DFT results

| compound | symmetry | system | functional | remark | result |
|---|---|---|---|---|---|
| AlZr<sub>3</sub>O | No. 63 | - | vdW-DF3-opt1 | - | electronic density of states near the Fermi level (within about 0.4 eV) 0.622 states/eV per atom |
| ordered Cd<sub>0.8</sub>Zn<sub>0.2</sub>S<sub>0.8</sub>Te<sub>0.2</sub> | No. 119 | (100) slab, film thickness 4.1 Å | BEEF-vdW | doubtful: it includes the strain energy of another functional's geometry | surface energy 0.30 J m-2 |
| ordered CrW<sub>0.5</sub>Mo<sub>0.5</sub>C<sub>2</sub> | No. 25 | Mn replacing Cr (site 2 of 2), 1 out of 8 | r2SCAN | - | substitutional energy 0.38 eV |
| GaCoZr<sub>4</sub> | No. 124 | (101) slab, film thickness 8.3 Å | SG4 | doubtful: it includes the strain energy of another functional's geometry | surface energy 1.92 J m-2 |
| Zn<sub>5</sub>Be<sub>2</sub>S<sub>4</sub>Se<sub>3</sub> | No. 160 | Bi replacing Se (site 1 of 3), 1 out of 9 | r2SCAN+rVV10 | doubtful: the moment doesn't fit the electron count, so bands are partly filled on this k-mesh | net spin magnetic moment per cell 0.750 μB; largest single-site spin moment (m<sub>max</sub>) 0.132 μB |
| Al<sub>4</sub>Nb<sub>2</sub>La | No. 139 | neutral vacant La site, 28 atoms/cell | HISS | - | electronic density of states near the Fermi level (within about 0.4 eV) 0.510 states/eV per atom |
| AuPt<sub>2</sub>La<sub>2</sub> | No. 127 | - | PBEsol | - | elastic constant C<sub>44</sub> 35.34 GPa; Poisson's ratio (Voigt–Reuss–Hill average) 0.377; aggregate compressional wave velocity V<sub>P</sub> 3.287 km s⁻¹; transverse sound velocity v<sub>t</sub> of the polycrystalline aggregate 1.459 km s⁻¹; elastic Debye temperature θ<sub>D</sub> 172.4 K |
| Co<sub>5</sub>Se<sub>8</sub> | No. 216 | (001) slab, film thickness 14.5 Å | r2SCAN+rVV10 | - | WF 5.17 eV |
| Ga2SeSTe | Cc | - | r2SCAN | - | theoretical E<sub>gap</sub> 2.24 eV |
| Ga<sub>2</sub>Zn<sub>7</sub>Sc<sub>3</sub> | No. 12 | - | LDA | doubtful: it includes the strain energy of another functional's geometry | E<sub>f</sub> -0.33 eV/atom |
| NbMoS2Se2 | P-6m2 | neutral Se-on-Mo antisite, 24-atom cell | r2SCAN+D3(BJ) | - | electronic density of states near the Fermi level (within about 0.4 eV) 0.521 states/eV per atom |
| beta-WB | Cmcm | (100) surface, 7.9 Å film | r2SCAN+rVV10 | - | electronic density of states near the Fermi level (within about 0.2 eV) 0.456 states/eV per atom |